First-principles data

| crystal | case | functional | remark | result |
|---|---|---|---|---|
| bare Ru(0001) surface | reaction C2H5S* → C2H5* + S* at a full inhibitor layer of diethyl disulfide (bound by Et2S2 → 2 C2H5S*; 2.5 per nm²), surface cell area 1.57 nm² | transition-state theory on optB88-vdW//r²SCAN+rVV10 | r2SCAN+rVV10 missed its lab check on layers' densities and losses; the products may lie far above their lowest places; with estimated vibrations | log10(k_−1/s⁻¹) for the reverse step at 250 °C 8.0 |
| amorphous SiO2 with 4.1 OH per nm² plus the O-WCl4* groups left by O-H* + WCl5 → O-WCl4* + HCl | reaction WCl4* + H2 → WHCl3* + HCl, supercell area 1.45 nm², p_gas = 10 Pa | transition-state theory on HSE06-D3(BJ)//r²SCAN+rVV10 | not checked against measurements; one patch of a glass that a learned potential made; the precursor's own reaction is doubtful; the slab has a lower form | Arrhenius activation energy of the gaseous product's desorption step, 250 °C 0.36 eV; base-10 logarithm of the product desorption rate constant in s⁻¹ at 250 °C 11.8 |
| a-HfO2 (6.7 OH/nm²) | tetraisopropoxohafnium adsorbed on a full inhibitor layer of bis(dimethylamino)dimethylsilane (bound by SiMe2(NMe2)2 + H* → SiC4H12N* + C2H7N; 1.7 per nm²), less one molecule per cell,, surface cell area 1.19 nm² | transition-state theory on rev-vdW-DF2//r²SCAN+rVV10 | not checked against measurements; crowded by its periodic images; one patch of a glass that a learned potential made; with estimated vibrations | molecular desorption activation energy from the local Arrhenius slope at 250 °C 1.48 eV; log10 of the rate coefficient for molecular desorption in s⁻¹ at 150 °C 6.2; log10 of the rate coefficient for molecular desorption in s⁻¹ at 250 °C 9.6; log10 of the rate coefficient for molecular desorption in s⁻¹ at 350 °C 11.9 |
| bare Cu(111) surface | reaction [C3H7O]* + HfCl4 → Cl* + [C3H7O]HfCl3 at a full inhibitor layer of isopropanol (bound by iPrOH → C3H7O* + ½ H2; 3.4 per nm²), supercell area 1.48 nm², p_gas = 10 Pa | transition-state theory on r²SCAN+rVV10 | not checked against measurements; an upper limit; with estimated vibrations | log10 γ (γ = reaction probability per collision) at 250 °C 0.0 |
| bare W(110) surface | reaction [C6H6N]* + HfCp2Me2 → Me* + [C6H6N]Hf(C5H5)2Me* (HfCp2Me2 = bis(cyclopentadienyl)dimethylhafnium) at a full inhibitor layer of aniline (bound by aniline → C6H6N* + ½ H2; 2.7 per nm²), supercell area 1.48 nm², p_gas = 10 Pa | transition-state theory on r²SCAN+rVV10 | not checked against measurements; from a constrained structure, not a true saddle; its electronic state is in doubt; the product can fall back, so it assumes a further step that takes 1 s; with estimated vibrations | common logarithm of the net per-site reaction rate in s⁻¹ at 150 °C, competition from other reactions ignored -1.3; common logarithm of the net per-site reaction rate in s⁻¹ at 250 °C, competition from other reactions ignored -4.3; common logarithm of the net per-site reaction rate in s⁻¹ at 350 °C, competition from other reactions ignored -6.3 |
| Si-H/NH-terminated β-Si3N4(0001) (6.0 and 6.0 nm⁻², respectively) | reaction Si-H* + MoCl5 → Si-Cl* + MoHCl4, supercell area 1.50 nm², p_gas = 10 Pa | transition-state theory on optB88-vdW//r²SCAN+rVV10 | r2SCAN+rVV10 missed its lab check on sticking probabilities; includes a rearrangement of the surface; the adsorbed molecule has a nearly broken bond; with estimated vibrations | Arrhenius activation energy at 250 °C, relative to the adsorbed state 0.72 eV; base-10 logarithm of the unimolecular rate constant from the adsorbed state in s⁻¹ at 250 °C 5.2 |
| Si(100)-(2×1), with one H on each dimer atom, carrying the product of Mo(PhEt)2 → Mo(PhEt)* + PhEt (with further changes of bonds) | reaction MoH2(PhEt)* + H2 → MoH3(PhEt·H)*, surface cell area 1.18 nm² | HSE06-D3(BJ)//r²SCAN+rVV10 | not checked against measurements; a lower path may exist; the precursor's own reaction is doubtful | barrier height measured from the adsorbed state 1.52 eV; transition-state level, with the zero of energy at the separated reactants 1.41 eV |
| bare CoSi2(111), ending in a Si-Co-Si trilayer | reaction [C4H9S]* + Hf(NMe2)4 → NMe2* + [C4H9S]Hf(NMe2)3 (Hf(NMe2)4 = tetrakis(dimethylamido)hafnium) at a full inhibitor layer of butanethiol (bound by BuSH → C4H9S* + H*; 3.6 per nm²), 1.10 nm² cell | optB88-vdW//r²SCAN+rVV10 | not checked against measurements; a higher saddle may lie on the way; from a constrained structure, not a true saddle; the true top may be higher | transition-state level, with the zero of energy at the separated reactants 2.50 eV; barrier height measured from the adsorbed state 3.62 eV |
| bare Mo(110) | reaction [C4H9S]* + MoF6 → F* + [C4H9S]MoF5* at a full inhibitor layer of butanethiol (bound by BuSH → C4H9S* + ½ H2; 5.9 per nm²), 1.54 nm² cell | rev-vdW-DF2//r²SCAN+rVV10 | not checked against measurements; from a constrained structure, not a true saddle; the top may be a constrained point on the way into the layer | transition-state level, with the zero of energy at the separated reactants 0.70 eV |
| clean TiN(100) | tricarbonyl(1,3-cyclohexadiene)ruthenium adsorbed on a full inhibitor layer of ethanol (bound by EtOH → C2H5O* + ½ H2; 6.7 per nm²), less one molecule per cell,, surface cell area 1.78 nm² | transition-state theory on r²SCAN+rVV10 | not checked against measurements; with estimated vibrations | molecular desorption activation energy from the local Arrhenius slope at 250 °C 0.60 eV; log10 A (s⁻¹), molecular desorption, 250 °C 18.1; log10 of the rate coefficient for molecular desorption in s⁻¹ at 150 °C 10.9; log10 of the rate coefficient for molecular desorption in s⁻¹ at 250 °C 12.3 |
| amorphous Al2O3 slab terminated by 7.2 F per nm² | reaction [C6H6N]H* + Ru(EtCp)2 → [C6H6N]Ru(EtCp)* + EtCpH (Ru(EtCp)2 = bis(ethylcyclopentadienyl)ruthenium) at a full inhibitor layer of aniline (bound by aniline → aniline*; 0.9 per nm²), supercell area 1.11 nm², p_gas = 10 Pa | transition-state theory on rev-vdW-DF2//r²SCAN+rVV10 | not checked against measurements; an unconfirmed saddle; one patch of a glass that a learned potential made; the separated products may be too high; the slab has a lower form; with estimated vibrations | common logarithm of the net per-site reaction rate in s⁻¹ at 150 °C, competition from other reactions ignored -16.2; common logarithm of the net per-site reaction rate in s⁻¹ at 250 °C, competition from other reactions ignored -13.0; common logarithm of the net per-site reaction rate in s⁻¹ at 350 °C, competition from other reactions ignored -11.0 |
| amorphous MoO3 slab with a surface OH density of 4.1 per nm², modeling the native oxide on molybdenum | reaction O-[C4H12NSi]* + MoO2Cl2 → O-MoOCl2(O[C4H12NSi])* at a full inhibitor layer of bis(dimethylamino)dimethylsilane (bound by SiMe2(NMe2)2 + H* → SiC4H12N* + C2H7N; 2.0 per nm²), supercell area 1.46 nm², p_gas = 10 Pa | transition-state theory on rev-vdW-DF2//r²SCAN+rVV10 | not checked against measurements; one patch of a glass that a learned potential made; with estimated vibrations | base-10 logarithm of the unimolecular rate constant from the adsorbed state in s⁻¹ at 400 °C 0.9 |